We ran GGA-PBEsol on a C dopant on a F site (C(F)) in Li₂F [P-3m1] (site fraction 1/9) and found that its density of states within about 0.4 eV of the Fermi level is 0.190 states/eV per atom.

When a neutral Zr vacancy in Hf2Zr2CN3 [R-3m] (32-atom cell) is calculated with SCAN, the density of states within about 0.4 eV of the Fermi level is 0.230 states/eV per atom.

When LiPd2Sn [Fm-3m] is calculated with r²SCAN+SOC, the density of states within about 0.4 eV of the Fermi level is 0.398 states/eV per atom.

We ran GGA-PBE on Cr₃Si [Pm-3n] and found that its density of states within about 0.4 eV of the Fermi level is 0.710 states/eV per atom.

We ran GGA-PBEsol on a Ga dopant on a Ge site (Ga(Ge)) in Pd₂GeSi [P4mm] (site fraction 1/8) and found that its density of states within about 0.4 eV of the Fermi level is 0.214 states/eV per atom.

We ran GGA-PBE on HfZrAuGa₃ [R3m] and found that its density of states within about 0.4 eV of the Fermi level is 0.585 states/eV per atom.

We ran rSCAN on BaSc₄Si₃ [P4/mmm] and found that its density of states within about 0.4 eV of the Fermi level is 0.661 states/eV per atom.

When a neutral As-on-S antisite in Hf3As2S3 [P-62m] (24-atom cell) is calculated with r²SCAN, the density of states within about 0.4 eV of the Fermi level is 0.193 states/eV per atom.

We ran GFN1-xTB (tight binding) on Sb substituting for S (next to 3 Nb) in NbMoS4 [P-6m2] (6.25% Sb) (remark: doubtful: it relaxed to a cell whose proportions differ from the given one's by over 8%) and found that its density of states within about 0.4 eV of the Fermi level is 0.612 states/eV per atom.

We ran GGA-PBEsol on Ta₂CuAl [Pmmm] and found that its density of states within about 0.4 eV of the Fermi level is 0.558 states/eV per atom.

We ran DFT-LDA on a neutral C vacancy in α-Ta2C [P-3m1] (27-atom cell) and found that its density of states within about 0.4 eV of the Fermi level is 0.429 states/eV per atom.

When a Fe dopant on an Al site (Fe(Al)) in TaAl₃ [Pm-3m] (site fraction 1/24) is calculated with GGA-PBE, the density of states within about 0.4 eV of the Fermi level is 0.579 states/eV per atom, the spin polarisation near the Fermi level is -4.27 %, the net spin moment of the cell is 0.803 μB and the largest spin moment on one atom is 1.125 μB.

We ran RPBE on Sr₂Cu₃O₅ [Immm] (remark: doubtful) and found that its density of states within about 0.4 eV of the Fermi level is 0.493 states/eV per atom.

We ran r²SCAN on rock-salt TiN [Fm-3m] and found that its density of states within about 0.4 eV of the Fermi level is 0.412 states/eV per atom.

When HfTiSi4 [P21/m] is calculated with WC, the density of states within about 0.4 eV of the Fermi level is 0.263 states/eV per atom.

When a neutral Ta vacancy in TaWMoN3 [P3m1] (24-atom cell) is calculated with GGA-PBE, the density of states within about 0.4 eV of the Fermi level is 0.357 states/eV per atom.

We ran r²SCAN on F substituting for O in Sr2MgReO6 [Fm-3m] (1 in 24) and found that its density of states within about 0.4 eV of the Fermi level is 0.284 states/eV per atom, its spin polarisation near the Fermi level is 95.29 %, its net spin moment of the cell is 5 μB and its largest spin moment on one atom is 0.663 μB.

When a neutral Mg interstitial (Mgᵢ) in Ba₄Mg₂In₂Si₃Ge [Fmm2] (supercell of 24 atoms) is calculated with GGA-PBEsol, the density of states within about 0.4 eV of the Fermi level is 0.368 states/eV per atom.

We ran GFN1-xTB (tight binding) on neutral Si on the Ge site (Si(Ge)) in GeSi₇ [R3] (supercell of 32 atoms) and found that its density of states within about 0.4 eV of the Fermi level is 0.240 states/eV per atom.

We ran GGA-PBEsol on Mn6InGaC2 [Fm-3m] and found that its density of states within about 0.4 eV of the Fermi level is 0.918 states/eV per atom, its spin polarisation near the Fermi level is -28.78 % and its largest spin moment on one atom is 1.241 μB.

We ran r²SCAN on AlIn₂Ga₃Sb₆ [C222] and found that its density of states within about 0.4 eV of the Fermi level is 0.359 states/eV per atom.

When Ga substituting for Si (next to 4 Co) in Co3NiSi8 [Pmmm] (1 in 16) is calculated with GGA-PBE, the density of states within about 0.4 eV of the Fermi level is 0.311 states/eV per atom.

When neutral S on the Mo site (S(Mo)) (site 2 of 2) in TiMo₂ReS₈ [Pmm2] (supercell of 24 atoms) is calculated with PBE+D3(BJ), the density of states within about 0.4 eV of the Fermi level is 0.388 states/eV per atom.

When neutral Mo on the Ti site (Mo(Ti)) in WTiMoS₆ [P3m1] (supercell of 36 atoms) is calculated with rev-vdW-DF2 (remark: doubtful: the average over energy may be far from the value at the Fermi level itself, and can even change the other way), the density of states within about 0.4 eV of the Fermi level is 0.236 states/eV per atom.

When CGe4Si7 [Cm] is calculated with r²SCAN, the density of states within about 0.4 eV of the Fermi level is 0.074 states/eV per atom.

When PtPdSi₂ [Pmn2₁] is calculated with GGA-PBE, the density of states within about 0.4 eV of the Fermi level is 0.253 states/eV per atom.

We ran GGA-PBE on PtAs [P6₃/mmc] and found that its density of states within about 0.4 eV of the Fermi level is 0.513 states/eV per atom.

When ullmannite NiSbS is calculated with r²SCAN, the density of states within about 0.4 eV of the Fermi level is 0.408 states/eV per atom.

When a neutral Si vacancy in hexagonal Ta5Si3 [P63/mcm] (32-atom cell) is calculated with BLYP, the density of states within about 0.4 eV of the Fermi level is 0.639 states/eV per atom.

When neutral Mg on the Al site (Mg(Al)) (site 2 of 2) in MgAl₃B₈ [Pmmm] (supercell of 48 atoms) is calculated with GGA-PBEsol, the density of states within about 0.4 eV of the Fermi level is 0.091 states/eV per atom.

When Pd₂Si [P31m] is calculated with GGA-PBE, the density of states within about 0.4 eV of the Fermi level is 0.198 states/eV per atom.

We ran GGA-PBEsol on a Ti dopant on a Hf site (Ti(Hf)) in Hf₄Co₇Ge₆ [Im-3m] (with 12.5% titanium) and found that its density of states within about 0.4 eV of the Fermi level is 0.472 states/eV per atom.